DFT results

NaAlSe2 (space group C2/m), (001) surface, 16.9 Å film by r²SCAN → surface energy σ 0.48 J/m2
Ca2Mg10AlGa3 (space group C2) by GGA-PBEsol → density of states N(E) averaged over approximately E_F ± 0.4 eV 0.388 states/eV per atom
L12 VIr₃, Co-for-Ir substitution, 1 in 24 by GGA-PBEsol → substitution energy E_sub 0.44 eV
RhGa₄ (space group No. 114), (001) surface, 6.5 Å film by SCAN → density of states N(E) averaged over approximately E_F ± 0.2 eV 0.457 states/eV per atom